Computed values

At the PBEsol level, SnSiO4 in P-421m shows a lattice constant a of 4.473 Å and a lattice constant c of 5.941 Å.